near-interface oxygen vacancy in a-Y2O3/a-SiO2, 4.3 Å into the amorphous SiO2 from interface 1, at a site bonded to 2 Si by r2SCAN meta-GGA (remark: one site in one model; one charge is only metastable; the same calculation in HSE06 missed its lab check) -> thermodynamic transition level ε(+1/0) relative to the valence band maximum of amorphous Y2O3 -0.06 eV